Within r2SCAN+rVV10, a free-standing (-111) slab of monoclinic (P21/c) Hf0.5Zr0.5O2 with 3 cation layers (lateral cell dimensions optimized, areas counted as cut, Hf and Zr on alternating atomic planes, nothing adsorbed) (remark: the same calculation in HSE06 missed its lab check; the k-mesh can miss a band edge) is found to have a mean bulk-based ionization potential (IP) of the top and bottom surfaces of 7.21 eV.
a free-standing (110) slab of monoclinic (P21/c) ZrO2 with 6 cation layers (pristine surface) was studied in r2SCAN+rVV10 (remark: the same calculation in HSE06 missed its lab check; the k-mesh can miss a band edge), where its mean bulk-based ionization potential (IP) of the top and bottom surfaces equals 6.06 eV.
a free-standing (101) film of 2 cation layers cut from polar orthorhombic (Pmn21) HfO2 (indexed on a 3.4 × 5.1 × 3.8 Å cell, bare, faces named by its polarization as cut) was studied in HSE06 on r2SCAN+rVV10 geometries (remark: not checked against measurements; the film left that phase as it relaxed, and what it became depends on the search; the k-mesh can miss a band edge), where its ionisation potential at the positive polar surface equals 8.32 eV, its ionization energy (IE) at the face with negative polarization charge equals 8.32 eV, its electron affinity (positive polarization face) equals 2.40 eV, its EA (negative polar face) equals 2.40 eV and its calculated band gap E_g (counting any surface states) equals 5.91 eV.